Computed values

Q: What does DFT-r2SCAN give for the (010) surface of HfZr3N2 [Amm2] (3.8 Å film)?
A: The surface energy is 2.18 J/m^2.

Q: What does PET-OMat-S (machine-learned potential) give for P substituting for C in BaNCOI [Pnma] (1 in 8)?
A: The ΔE_sub is 1.30 eV.